transition-state theory on optB88-vdW//r2SCAN+rVV10 run on W (110), bare, reaction MoCl5 → MoCl4* + Cl* at a full inhibitor layer of bis(dimethylamino)dimethylsilane (bound by SiMe2(NMe2)2 → SiC4H12N* + C2H6N*; 1.3 per nm²), 1.48 nm² slab cell, gas phase at 10 Pa (remark: not checked against measurements; an unconfirmed saddle; the inhibitors move aside, over an unknown barrier; with estimated vibrations) finished: lg(k_rev/s⁻¹), T = 400 °C = 11.7, log10 of the reactive sticking coefficient at 400 °C = 0.0
transition-state theory on rev-vdW-DF2//r2SCAN+rVV10 run on amorphous HfO2 with 6.7 OH per nm², reaction O-H* + MoCl5 → O-MoCl4* + HCl at a full inhibitor layer of aniline (bound by aniline + OH* → C6H6N* + H2O; 4.2 per nm²), less one molecule per cell,, 1.19 nm² cell, gas at 10 Pa (remark: not checked against measurements; its electronic state is in doubt; one patch of a glass that a learned potential made; other bonds change too; with estimated vibrations) finished: lg(k_rev/s⁻¹), T = 400 °C = 9.8
transition-state theory on r2SCAN+rVV10 run on Mo (110), bare, reaction H2 → H* + H*, 1.12 nm² slab cell, gas phase at 10 Pa (remark: this method missed its lab check on barriers) finished: lg(k_rev/s⁻¹), T = 250 °C = 3.1, log10 of the reactive sticking coefficient at 250 °C = 0.0
transition-state theory on rev-vdW-DF2//r2SCAN+rVV10 run on Cu2O(100) with 5.6 bridging OH per nm² (a model of copper's native oxide), reaction O-H* + MoOF4 → O-MoOF3* + HF, 1.43 nm² cell, gas at 10 Pa (remark: this method missed its lab check on sticking probabilities; a lower path may exist) finished: lg(k_rev/s⁻¹), T = 250 °C = 9.1, log10 of the reactive sticking coefficient at 250 °C = -0.1